G₀W₀@r2SCAN, before the exciton predicts that forsterite (Mg2SiO4) [Pnma] has a computed band gap by G0W0, before the exciton of 8.40 eV.
G₀W₀@r2SCAN, before the exciton predicts that calcite-type InBO3 [R-3c] has a computed band gap by G0W0, before the exciton of 5.56 eV.
G₀W₀@r2SCAN, before the exciton predicts that In₁₀SnS₁₄ [Pm] has a computed band gap by G0W0, before the exciton of 1.83 eV.
G₀W₀@r2SCAN, before the exciton gives Ba₃Mo₂O₉ [R-3c] a computed band gap by G0W0, before the exciton of 4.78 eV.